1. C10H14MnN4O8 (space group P-1, #2): r2SCAN+rVV10 bulk modulus 20 GPa
2. Cr2VS4 (space group Cm, #8): r2SCAN bulk modulus 82 GPa
3. Y8PdTe4Se3 (space group R-3m, #166): r2SCAN+rVV10 bulk modulus 68 GPa
4. LaCu2SiP (space group I4mm, #107): r2SCAN bulk modulus 109 GPa
5. La2TiRh4As3 (space group P-4m2): r2SCAN bulk modulus 143 GPa
6. Sc8Cu2In (space group C2/m, #12): r2SCAN bulk modulus 68 GPa
7. Y3Ni4In2 (space group C2/m, #12): r2SCAN bulk modulus 93 GPa
8. NbGe2 (niobium digermanide) (space group I4/mmm, #139): r2SCAN bulk modulus 152 GPa
9. Fe5B3 (space group I4/mcm, #140): r2SCAN bulk modulus 226 GPa
10. Ti3AuCN (space group P-3m1): r2SCAN bulk modulus 201 GPa
11. Ti3NbMn8 (space group P3m1, #156): r2SCAN bulk modulus 88 GPa
12. MgRhIrIn (space group F-43m, #216): r2SCAN bulk modulus 170 GPa
13. InV2O6 (space group P-1, #2): r2SCAN+U bulk modulus 142 GPa
14. dhcp praseodymium: r2SCAN bulk modulus 32 GPa [lab value: bulk modulus 30.6 GPa (measurement temperature between 1 and 300 K)]
15. Ba2Au3Sn4Sb (space group P-4m2, #115): r2SCAN bulk modulus 59 GPa
16. C24H28Co2 (space group P-1): r2SCAN+rVV10 bulk modulus 11 GPa